DFT results

elementary step HCOOH* + * → HCO* + OH* on Ir(100) by r2SCAN+rVV10//rev-vdW-DF2 (remark: not checked against measurements) -> reaction energy E_rxn, non-interacting separate adsorbates -0.94 eV